Computed values

Calculations on GeBr2F10 in P2_1/c with HSE06 yield a theoretical band gap of 4.9 eV. Calculations on BaMnBr5 in C2/c with r2SCAN+U+rVV10 shifted to the HSE06 gap yield a refractive index at 589 nm (at 15° from c) of 2.00, a refractive index at 589 nm (along b) of 2.68 and a refractive index at 589 nm (at 42° from a) of 2.93. With r2SCAN, we obtain for NpPtPH in P3m1 a states at the Fermi level per eV per atom of its element (Np 6d) of 0.24, a states at the Fermi level per eV per atom of its element (Np 5f) of 0.48, a states at the Fermi level per eV per atom of its element (Pt 5d) of 0.19, a states at the Fermi level per eV per atom of its element (P 3p) of 0.15 and a states at the Fermi level per eV per atom of its element (H 1s) of 0.049. With r2SCAN+rVV10 shifted to the HSE06 gap, we obtain for Na2MgSn2Se6 in C2/m a theoretical onset above band gap of 0.44 eV, an onset of direct absorption at 10 per μm of 2.66 eV, a direct absorption at 589 nm of 2.1 per μm and an efficiency of an ideal solar cell 0.5 μm thick by direct absorption of 16.6 %. With r2SCAN, we obtain for FrAmNb2O7 in Pmc21 a mean Bader basin volume (Fr) of 35.8 Å³, a mean Bader basin volume (Am) of 16.5 Å³, a mean Bader basin volume (Nb) of 9.4 Å³ and a mean Bader basin volume (O) of 14.2 Å³. With r2SCAN+rVV10, we obtain for C13H15Cl2NO3Ru in P-1 a quadrupole coupling size (Ru) of 94.6 MHz and a highest NQR line (Ru) of 27.5 MHz. With r2SCAN, we obtain for LaTi2Co2 in I4/mmm an electrons per atom (filled shells, La 5d) of 2.5, a band centre from the Fermi level (filled shells, La 5d) of -2.01 eV, an electrons per atom (filled shells, La 4f) of 0.2, a band centre from the Fermi level (filled shells, La 4f) of -1.47 eV, an electrons per atom (filled shells, Ti 3d) of 2.9 and a band centre from the Fermi level (filled shells, Ti 3d) of -1.63 eV. Calculations on Ba3Mn2TaO9 in C2/m with r2SCAN+U yield an elastic constant (C46) of -11.4 GPa. With r2SCAN, we obtain for CrMn2GeN in P-4m2 a volume of 13 Å³/atom. With r2SCAN, we obtain for ScCuAu4 in P4/mmm a plasma frequency of 5.76 eV, a rms Fermi velocity of 8.04 ×10⁵ m/s, a resistivity times mean free path of 12.2 ×10⁻¹⁶ Ω m², a lowest plasma frequency of 5.64 eV, a highest plasma frequency of 5.99 eV and a resistivity times mean free path along best axis of 10.8 ×10⁻¹⁶ Ω m². Calculations on Hf3PdC in Cmcm with r2SCAN yield a formation energy of -0.8 eV/atom. With r2SCAN, we obtain for PuAl4 in Imma a mean Bader basin volume (Pu) of 22.5 Å³ and a mean Bader basin volume (Al) of 17.9 Å³. With r2SCAN+rVV10, we obtain for La4Bi3 in I-43d a bulk modulus of 54 GPa. With HSE06, we obtain for W2MoTe2Se2S2 in P3m1 a theoretical least direct gap of 0.43 eV, a theoretical band gap with spin-orbit coupling of 0.11 eV and a theoretical least direct gap with spin-orbit coupling of 0.25 eV. With r2SCAN, we obtain for Y4SiSe3 in Pm-3m a colour CIELAB (L*) of 60, a colour CIELAB (a*) of 2, a colour CIELAB (b*) of -1 and a colour CIELAB (C*) of 3. With r2SCAN, we obtain for Hf3GeP2 in Immm a wavelength (dip in reflectance) of 650 nm and a reflectance (dip in reflectance) of 40 %.